r²SCAN predicts that GeO2/Ge(001) interface with a nearby oxygen vacancy (4.9 Å into the amorphous GeO2 from interface 2, at a site bonded to 2 Ge) (remark: one site in one model; shallow levels aren't counted) has a q for all EF within the Ge band gap of 0.00 e. HISS gives a Ge dangling bond (backed by three Ge) with added F near the interface of Al2O3 on Ge(001) (0.5 Å into the Ge from interface 2, the lower (001) face of Ge against Al2O3) (remark: one site in one model; shallow levels aren't counted; a lower structure may be missing; the defect moves or rebonds away from this site) a q for all EF within the Ge band gap of 0.00 e. HISS predicts that a Si dangling bond (backed by two O and one Ge) with P in place of the Si near the interface of SiO2 on Ge(001) (1.1 Å into the amorphous SiO2 from interface 2) (remark: one site in one model; shallow levels aren't counted) has a q for all EF within the Ge band gap of 0.00 e.